{"compound": "pseudomorphic Al0.25Ga0.75As on GaAs(001)", "system": "As atom (bonded to 1 Al at 2.45 Å and 3 Ga at 2.46 Å; 2.1 Å into the Al0.25Ga0.75As from the interface) in a stack", "method": "DFT-HSE06", "remark": "one small model of the interface; the alloy is an ordered stand-in", "IAO partial charge on As in the ground state [e]": -0.14}
{"compound": "Al2O3 on As-terminated GaAs(001)", "system": "As atom (bonded to 1 H at 1.55 Å and 2 Ga at 2.47 to 2.52 Å; 0.7 Å into the GaAs from the interface) in a stack", "method": "DFT-HSE06", "remark": "one small model of the interface", "IAO partial charge on As in the ground state [e]": -0.08}
{"compound": "HfO2 film on the Ga-terminated GaAs(001) substrate", "system": "As atom (bonded to 4 Ga at 2.38 to 2.44 Å; 2.2 Å into the GaAs from the interface) in a stack", "method": "DFT-HSE06", "remark": "one small model of the interface", "IAO partial charge on As in the ground state [e]": -0.15}
{"compound": "Al2O3/cation-terminated In0.5Ga0.5As(001)", "system": "As atom (bonded to 2 Ga at 2.42 to 2.49 Å and 2 In at 2.64 to 2.66 Å; 4.0 Å from the defect's centre; 7.8 Å into the In0.5Ga0.5As from the interface) at an As vacancy (charge +1; 7.9 Å into the In0.5Ga0.5As from the interface) in a stack", "method": "DFT-HSE06", "remark": "one small model of the interface; the alloy is an ordered stand-in", "IAO partial charge on As in the ground state [e]": -0.16}